| Compound | Space group | Case | Theory | Remark | Result |
|---|---|---|---|---|---|
| hydroxylated (-111) face of monoclinic-phase ZrO2 with bridge-bonded OH at an areal density of 4.5 nm⁻² | - | band of the Zr-O stretch of O bonded to Hf and Zr (mixed with the antisymmetric Zr-O stretch of O bonded to Hf and three Zr; the lower in wavenumber of 2 such; one mode per cell) at the reacting site after the step O-H* + O-HfCl3* → (O)2HfCl2* + HCl (earlier: HfCl4 binds at O-H and loses Cl as HCl), slab model with a cell area of 1.3 nm² | PBEsol | such values missed their lab check in r2SCAN+rVV10; the product may have lower forms; less sure, as it couples to atoms that were held | wave number (harmonic) 644 cm⁻¹ |
| 2H-tungsten(IV) sulfide | P63/mmc | C_{S}–C_{S} pair, 2H polytype, at the measured lattice, charge -2, D3h symmetry, local vibrational mode: the 4th highest of 5, shared by the defect's C and C | r2SCAN | - | wave number within the harmonic approximation 482 cm⁻¹; harmonic LVM frequency ω of the doubly ¹³C-labeled defect (both ¹²C replaced) 468 cm⁻¹ |